First-principles data

r2SCAN+U predicts that Fe6O7F5 in C2, No. 5 has an energy of formation of -1.95 eV per atom.

r²SCAN gives HfGe in P63/mmc, No. 194 an energy of formation of -0.65 eV per atom.

r²SCAN gives MgPt2In3 in Pmc21, No. 26 an energy of formation of -0.58 eV per atom.

r2SCAN+U gives CdMn2TiO6 in R3, No. 146 an energy of formation of -2.26 eV per atom.

r²SCAN predicts that monoclinic K3NaCr2O8 has an energy of formation of -2.14 eV per atom.

r²SCAN predicts that BaSrPd2 in Pmc21 has an energy of formation of -0.57 eV per atom.

r²SCAN gives B2 CsAu an energy of formation of -0.36 eV per atom.

r2SCAN+rVV10 predicts that K2NaAgCl4 in Imma, No. 74 has an energy of formation of -1.82 eV per atom.

r²SCAN gives AuF2 in I4/mcm, No. 140 an energy of formation of -0.96 eV per atom.

r²SCAN gives ScNb2Co9 in R-3m an energy of formation of -0.07 eV per atom.

r2SCAN+rVV10 gives K2U2PuS6 in C2/m, No. 12 an energy of formation of -1.85 eV per atom.

r²SCAN gives La4ScAg5 in P4/mmm an energy of formation of -0.24 eV per atom.

r2SCAN+rVV10 predicts that La6GeSb5 in C2/m has an energy of formation of -1.37 eV per atom.

r²SCAN predicts that Ca(OH)2 in C2/c, No. 15 has an energy of formation of -2.00 eV per atom. In the lab, Ca(OH)2 (P-3m1) shows a formation enthalpy of -986.09 kJ/mol (single crystal, 298.15 K, solution calorimetry).

r²SCAN predicts that MnRuIrSn in F-43m, No. 216 has an energy of formation of -0.29 eV per atom.

r²SCAN predicts that Na3Ce2PuS6 in C2/m has an energy of formation of -2.04 eV per atom.

r²SCAN gives La2CuPdO6 in R-3, No. 148 an energy of formation of -2.23 eV per atom.

r²SCAN gives Ca2Pt3ZnGe4 in P-4m2 an energy of formation of -0.73 eV per atom.

r²SCAN gives RhPt7Bi2Sb2 in I4/mmm, No. 139 an energy of formation of -0.23 eV per atom.

r²SCAN predicts that HoRu2Ge2 in I4/mmm, No. 139 has an energy of formation of -0.70 eV per atom.

r²SCAN predicts that TiTaNbPd in F-43m, No. 216 has an energy of formation of -0.18 eV per atom.

r2SCAN+rVV10 predicts that Li2NpTe3 in C2/m, No. 12 has an energy of formation of -1.11 eV per atom.

r2SCAN+rVV10 gives BaTeSe in Cc, No. 9 an energy of formation of -1.50 eV per atom.

r²SCAN gives Sr3Al2PuO9 in P-3m1, No. 164 an energy of formation of -3.14 eV per atom.